{"formula": "CrNb6", "sg": "C2/m", "case": "-0.5% uniaxial strain along [100]", "xc": "r²SCAN", "DOS near EF (about ±0.2 eV) [states/eV per atom]": 1.199, "E_strained − E_unstrained [meV/atom]": 0.006, "longitudinal stress in uniaxial tension (+) or compression (−) [GPa]": -0.454}
{"formula": "KHSe", "sg": "R3m", "xc": "PBEsol", "density [g/cm^3]": 2.688, "mean nearest-neighbour distance [Å]": 1.975, "cell parameter a [Å]": 5.090, "lattice parameter c [Å]": 9.837, "⟨d⟩ from the K site to its 3 NNs [Å]": 2.944}
{"formula": "Si4CGe3", "sg": "P-4m2", "xc": "rev-vdW-DF2", "lowest zone-centre optic mode frequency (negative when imaginary) [cm-1]": 71.37}
{"formula": "Sr2Ca2Ru4SiGe3", "sg": "I4mm", "xc": "PBEsol", "bulk modulus B0 [GPa]": 58}